- Si(100)-(2×1) slab fully H-capped at the dimers, one H per dimer atom, etch step H(g) → H (on the site's own Si), with the surface's Ge-Si (the named bond) parted (the first reaction of H• near the Si-Ge back bond of (*Ge)(*Si)(*SiH)SiH; Ge in place of one of the site's Si neighbours), cell area 1.18 nm²: r2SCAN+rVV10 length of the new Si-H bond in the product 1.50 Å
- the aqueous conversion of [Sb(C3H2O4)(OH)2(H2O)]⁻ (seesaw, singlet, ligand bound by 1 carboxyl O) to [Sb(C3H2O4)(OH)2]⁻ (seesaw, singlet, ligand bound by 2 carboxyl O), balanced by liquid water; ligand, in any protonation state: malonate: ωB97M-V/SMD//B3LYP-D4 with no outer waters (remark: not checked against measurements) standard Gibbs energy change at 25 °C -10.8 kJ/mol
- porous organosilicate glass (SiCOH) with a CH3:Si ratio of 2:3 (Si27C18O45H54 model), one CH4 molecule, single-cell bottleneck, center-to-nearest-atom distance 2.66 Å in the pristine glass, closest gas–glass approach 2.25 Å between H and H: r2SCAN+rVV10 (remark: the glass is a bond-switching model; one of the path's saddles is unconfirmed, so the barrier may be too low) length of the hop over the barrier 2.5 Å, largest net move of an atom of the glass in the hop over the barrier 0.1 Å, barrier of that single hop from its shallower side (at coarser settings) 0.03 eV, barrier of that single hop from its deeper side (at coarser settings) 0.05 eV
- amorphous Si3N4 with 4.3×10¹⁴ cm⁻² NH2 and 4.3×10¹⁴ cm⁻² NH, reaction NH2* + aniline → NHPh* + NH3, in-plane cell area 1.16 nm², pressure of the gas 10 Pa: transition-state theory on HSE06-D3(BJ)//r2SCAN+rVV10 (remark: r2SCAN+rVV10 missed its lab check on sticking probabilities; its edge-sharing tetrahedra may be unusually reactive; one patch of a glass that a learned potential made; the adsorbed and transition states count from slightly different forms of the surface; the slab has a lower form; with estimated vibrations) log10 of the net rate per site in s⁻¹, ignoring competing reactions (150 °C) -11.9, log10 of the net rate per site in s⁻¹, ignoring competing reactions (250 °C) -9.9, log10 of the net rate per site in s⁻¹, ignoring competing reactions (350 °C) -8.5, log10 of the net rate per site in s⁻¹, ignoring competing reactions (450 °C) -7.5
- C2H5-covered Ru(0001), A = 1.02 nm²: optB88-vdW//rev-vdW-DF2 mean formation energy per adsorbate (1.0 per nm², against CH4(g) and H2(g)) 0.83 eV, mean formation energy per adsorbate (2.9 per nm², against CH4(g) and H2(g)) 0.86 eV, mean formation energy per adsorbate (3.9 per nm², against CH4(g) and H2(g)) 0.87 eV, mean formation energy per adsorbate (4.9 per nm², against CH4(g) and H2(g)) 0.92 eV, mean formation energy per adsorbate (5.9 per nm², against CH4(g) and H2(g)) 0.95 eV, mean formation energy per adsorbate (6.9 per nm², against CH4(g) and H2(g)) 1.05 eV
- gas-phase dissociation Si(NH2)(NMe2)3⁺ → Si(NH2)(NMe2)2⁺ + NMe2: ωB97M-V//ωB97X-D3(BJ) (remark: not checked against measurements) dissociation energy at 0 K 1.96 eV
- SiHBr/C54-TiSi2(131) (Si/Ti-terminated, axis convention a < b < c): RPBE//rev-vdW-DF2 (remark: the same calculation in rev-vdW-DF2 missed its lab check; some starts fell apart, so it may be short-lived) formation energy (against SiH4(g), HBr(g) and H2(g)) -1.75 eV
- Y,Ce-codoped m-ZrO2 (P21/c), 12.5% Y and 6.25% Ce per cation site, compensating V_O on 3.12% of O sites, fully relaxed, single Zr26Y4Ce2O62 SQS: r2SCAN+rVV10 mean static permittivity (at fixed strain) 20.3, lowest principal static permittivity (at fixed strain) 18.2, middle principal static permittivity (at fixed strain) 20.2, highest principal static permittivity (at fixed strain) 22.4
- reaction Co(Cp)* → Co(cyclo[CCHCHCHCH])* + H* on Al/Co-terminated CoAl(110): rev-vdW-DF2 (remark: this method puts whole depositions too far uphill) reaction energy (each species adsorbed separately) 0.32 eV
- reaction Co(Me-amd)2(g) + SiH3CH3(g) → CoSi(s) + HMe-amd(g) + CH3NCNCH3(g) + C2H4(g) + 2 H2(g), HMe-amd: N,N'-dimethylacetamidine, Me-amd: N,N'-dimethylacetamidinate: ωB97M-V with measured sublimation enthalpies and rev-vdW-DF2's formation energy of the solid (remark: this method missed its lab check) reaction enthalpy at 298 K 0.06 eV
- YMoC2 (yttrium molybdenum carbide) in Pnma, no. 62, at the r2SCAN equilibrium geometry, lattice constants ordered b < a < c: r2SCAN + Boltzmann transport with a constant mean free path (remark: this method missed its lab check; the mean Hall coefficient's sign depends on the scattering that is assumed; the bands' parts of the mean Hall coefficient nearly cancel, so unequal scattering could change even its sign) ordinary weak-field Hall coefficient at 295 K (negative if electron-like) (field along a) 1.34 ×10⁻¹⁰ m³/C, ordinary weak-field Hall coefficient at 295 K (negative if electron-like) (field along b) -6.22 ×10⁻¹⁰ m³/C, ordinary weak-field Hall coefficient at 295 K (negative if electron-like) (field along c) 4.45 ×10⁻¹⁰ m³/C, ordinary weak-field Hall coefficient at 295 K (negative if electron-like) (averaged over directions) -0.145 ×10⁻¹⁰ m³/C
- the reaction Ta(C2H5)(CH3)3Cl* → Ta(CH3)3Cl* + C2H5* on Al-terminated Al3Ta(110): r2SCAN+rVV10//rev-vdW-DF2 (remark: the same calculation in rev-vdW-DF2 missed its lab check) activation barrier from the adsorbed reactant 0.37 eV
- the gas-phase reaction Zr(OMe)4(SMe2) → Zr(OMe)4 + Me2S: r2SCAN-D4//PBE0-D3(BJ) (remark: not checked against measurements) bond dissociation enthalpy at 298 K 41.2 kJ/mol
- bare α-quartz SiO2(0001), closed by siloxane bridges: r2SCAN+rVV10 (remark: a thin slab's edges, which may be those of its other face) valence band maximum relative to the vacuum level -8.75 eV, conduction band minimum relative to the vacuum level -2.25 eV
- the gas-phase ion-pair formation e⁻ + InMe2(nPr) → InMe(nPr)⁺ + CH3⁻ + e⁻: PBE0-D3(BJ)//ωB97X-D3(BJ) (remark: not checked against measurements) thermochemical threshold energy at 0 K 8.30 eV
- gaseous ScCl3(PH3), name: trichloro(phosphine)scandium: ωB97X-D3(BJ) zero-point energy 0.847 eV, lowest harmonic wavenumber 43 cm-1, highest harmonic wavenumber 2541 cm-1